DFT results

1. Mn2Fe3Co (P3m1), Co-site Ni, 1-in-6 replacement: GGA-PBEsol cell parameter a 3.943 Å, lattice parameter c 4.829 Å, average nearest-neighbor distance at the 8-coordinate dopant site 2.440 Å, change in average atomic volume 0.319 %
2. W2Ru3Ir3 (P-6m2), neutral Ir vacancy, 24-atom cell, from the pure elements: PET-OMat-S (machine-learned potential) formation enthalpy 3.48 eV
3. LaAgZn2 (Fm-3m): r2SCAN meta-GGA heat of formation -0.25 eV per atom
4. Sc2Cu2Sn (Cmmm), (110) surface, 7.9 Å film: r2SCAN+SOC N(E) within ~0.2 eV of EF 0.737 states/eV per atom